DFT results

r²SCAN run on S1 Te2 Zn3 [Imm2, No. 44] finished: formation energy = -0.67 eV per atom
r2SCAN+D4 run on C1 N4 Si2 [Aea2, No. 41], ε_biax = +1% in the (001) plane, all other strains zero finished: computed band gap = 4.93 eV
PBEsol run on CaTl2I4 [C2/m], at 1 GPa finished: computed smallest direct gap = 2.898 eV
PBEsol run on Cd1 Cl3 Fr1 [Pm-3m, No. 221] (remark: without LO-TO splitting) finished: highest zone-center phonon frequency = 227 cm⁻¹
r2SCAN+D3(BJ) run on As1 Ca2 P1 S6 [R3, No. 146], biaxially strained by +0.5% in the (0001) plane finished: energy relative to the unstrained cell = 0.340 meV/atom, mean in-plane stress, positive in tension = 0.459 GPa
PBEsol run on Cd2 Rb2 S4 Sr1 [C2/m, No. 12], biaxially strained by -1% in the (001) plane finished: static dielectric constant = 10.3
r²SCAN run on K1 Mg2 Na1 P2 [P4mm, No. 99] finished: mean lattice thermal conductivity at 300 K = 1.797 W/(m K), lattice thermal conductivity across the c axis at 300 K = 2.301 W/(m K), lattice thermal conductivity along the c axis at 300 K = 0.787 W/(m K), mean lattice thermal conductivity at 300 K with a single isotope of each element = 1.818 W/(m K)
r²SCAN run on F6 Na1 Rb2 Tl1 [R-3, No. 148], biaxially strained by -0.75% in the (0001) plane finished: mean electronic relative permittivity = 2.199, long-wavelength refractive index (mean over directions) = 1.483, birefringence (extraordinary less ordinary index) = 0.000
r²SCAN run on Br6 Se1 Tl2 [I4/m, No. 87] finished: mean electron effective mass = 0.48 electron masses
SevenNet-0 (machine-learned potential) run on Ba2 Cd1 O3 [P-3m1, No. 164] finished: elastic constant C11 = 76.15 GPa, elastic constant C12 = 93.16 GPa, elastic constant C13 = 51.92 GPa, elastic constant C33 = 111.0 GPa, elastic constant C44 = 22.53 GPa
r2SCAN+D4 run on Mg3 S2 Se1 Te1 Zn1 [Pmm2, No. 25] finished: mean electron effective mass = 0.25 electron masses
PBEsol run on RbBaSrTlI6 [R3] finished: elastic constant C44 = 4.51 GPa, highest zone-centre vibration of the computed cell = 118.2 cm⁻¹, energy of mixing from RbBa2TlI6 and RbSr2TlI6 in the R3 structure = 1.455 meV/atom, Poisson's ratio (Hill average) = 0.392, longitudinal speed of sound in a polycrystal = 2.061 km/s, transverse speed of sound in a polycrystal = 0.869 km/s
PBEsol run on Al8 Cu2 Rh1 Ti1 [P422, No. 89] finished: density of states within about 0.4 eV of the Fermi level = 0.487 states/eV per atom
HSE06 run on Bi1 La1 Rb2 Te4 [P2/m, No. 10] finished: computed smallest direct gap = 2.197 eV
SevenNet-l3i5 (machine-learned potential) run on double perovskite strontium aluminum tantalate finished: volume = 12.2 Å³ per atom
PET-OMAD-S (machine-learned potential) run on As1 In4 P2 Sb1 [P3m1, No. 156], biaxially strained by -1% in the (0001) plane (remark: without LO-TO splitting) finished: highest zone-center phonon frequency = 312 cm⁻¹